DFT results

## La8SiSe4S3 (space group R-3m)
r2SCAN+rVV10 results
ε′(633 nm): 0.53
dielectric loss factor ε″ at 633 nm wavelength: 4.0

## A15 Ti3Hg (space group Pm-3n)
r2SCAN results
ε′(633 nm): -8.6
dielectric loss factor ε″ at 633 nm wavelength: 21

## LiPd3Ga (space group Cmcm)
r2SCAN results
ε′(633 nm): -8.0
dielectric loss factor ε″ at 633 nm wavelength: 13

## Ca2LaRh (space group Pnma)
r2SCAN results
ε′(633 nm): -4.1
dielectric loss factor ε″ at 633 nm wavelength: 14

## LiMgPtSn (space group F-43m)
r2SCAN results
ε′(633 nm): -2.0
dielectric loss factor ε″ at 633 nm wavelength: 1.6

## CuAg4In (space group P4/mmm)
r2SCAN results
ε′(633 nm): -14
dielectric loss factor ε″ at 633 nm wavelength: 12

## Ca3Mg4Zn4 (space group Immm)
r2SCAN results
ε′(633 nm): -12
dielectric loss factor ε″ at 633 nm wavelength: 16

## Sr2Pt6BSb (space group R-3m)
r2SCAN results
ε′(633 nm): -6.8
dielectric loss factor ε″ at 633 nm wavelength: 18

## Ba2MgAg7 (space group P-4m2)
r2SCAN results
ε′(633 nm): -11
dielectric loss factor ε″ at 633 nm wavelength: 11

## LaNiPtGa2 (space group P4/nmm)
r2SCAN results
ε′(633 nm): -6.6
dielectric loss factor ε″ at 633 nm wavelength: 16

## Ca8IrIn2 (space group C2/m)
r2SCAN results
ε′(633 nm): -4.9
dielectric loss factor ε″ at 633 nm wavelength: 15

## RhAuZn2 (space group P4/mmm)
r2SCAN results
ε′(633 nm): 0.13
dielectric loss factor ε″ at 633 nm wavelength: 16

## Ba2Pd6InSb (space group R-3m)
r2SCAN results
ε′(633 nm): 1.0
dielectric loss factor ε″ at 633 nm wavelength: 16

## Nb2WAu (space group Cmmm)
r2SCAN results
ε′(633 nm): -4.6
dielectric loss factor ε″ at 633 nm wavelength: 28

## TiNbCAs (space group P6_3mc)
r2SCAN results
ε′(633 nm): 2.5
dielectric loss factor ε″ at 633 nm wavelength: 19

## LaAgAu4 (space group F-43m)
r2SCAN results
ε′(633 nm): -3.3
dielectric loss factor ε″ at 633 nm wavelength: 15

## Rb2CaNpO6 (space group Fm-3m)
r2SCAN results
ε′(633 nm): 4.2
dielectric loss factor ε″ at 633 nm wavelength: 0.73

## TaW3Mo8 (space group Immm)
r2SCAN results
ε′(633 nm): -0.47
dielectric loss factor ε″ at 633 nm wavelength: 27

## Hf2Pd2Zn3 (space group C2/m)
r2SCAN results
ε′(633 nm): -5.7
dielectric loss factor ε″ at 633 nm wavelength: 17

## SrAu2In4 (space group Cmmm)
r2SCAN results
ε′(633 nm): -22
dielectric loss factor ε″ at 633 nm wavelength: 24

## Au8Ga (space group Immm)
r2SCAN results
ε′(633 nm): -13
dielectric loss factor ε″ at 633 nm wavelength: 5.7

## SrCu2ZnGa (space group Imm2)
r2SCAN results
ε′(633 nm): -18
dielectric loss factor ε″ at 633 nm wavelength: 18

## Zn(NH3)2Cl (space group C2/c)
r2SCAN+rVV10 results
ε′(633 nm): 2.3
dielectric loss factor ε″ at 633 nm wavelength: 0.17

## La2ZnIn8 (space group P4/mmm)
r2SCAN results
ε′(633 nm): -19
dielectric loss factor ε″ at 633 nm wavelength: 22

## Y2MgAl (space group Fm-3m)
r2SCAN results
ε′(633 nm): 1.8
dielectric loss factor ε″ at 633 nm wavelength: 26

## LaIr3AuB (space group P6/mmm)
r2SCAN results
ε′(633 nm): -4.0
dielectric loss factor ε″ at 633 nm wavelength: 15

## SrYAl6 (space group Pmm2)
r2SCAN results
ε′(633 nm): -7.3
dielectric loss factor ε″ at 633 nm wavelength: 30

## YSc2ZrN4 (space group P2/m)
r2SCAN results
ε′(633 nm): 1.8
dielectric loss factor ε″ at 633 nm wavelength: 0.46

## ScGaGe (space group Cmcm)
r2SCAN results
ε′(633 nm): -2.5
dielectric loss factor ε″ at 633 nm wavelength: 22

## Sc4RhPd5 (space group C2/m)
r2SCAN results
ε′(633 nm): -0.95
dielectric loss factor ε″ at 633 nm wavelength: 16

## RuRh6Pt (space group P4/mmm)
r2SCAN results
ε′(633 nm): -37
dielectric loss factor ε″ at 633 nm wavelength: 34

## Sc5Sb4S (space group I4/mmm)
r2SCAN results
ε′(633 nm): 8.6
dielectric loss factor ε″ at 633 nm wavelength: 14